| Crystal | Space group | System | Theory | N(E) within ~0.2 eV of E$_{F}$ [states/eV per atom] | E(ε) − E(0) [meV/atom] | Axial stress under uniaxial loading (tensile positive) [GPa] |
|---|---|---|---|---|---|---|
| Ga$_{2}$NAs | P3m1, trigonal | uniaxial strain ε = +1% along [11-20] | DFT (PBE) | 0.139 | 0.612 | 1.051 |